Simulation summary

C interstitial solute at the 64° (8 -9 1 12)/(3 2 -5 -18) asymmetric GB in hcp-Ru, site ranked 1 of 106 from the most stable by a learned potential, 0.8 solute atoms per nm²
functional: r2SCAN meta-GGA
remark: not checked against measurements
impurity segregation energy from the most stable site in the ruthenium bulk (negative if the impurity is bound): -1.63 eV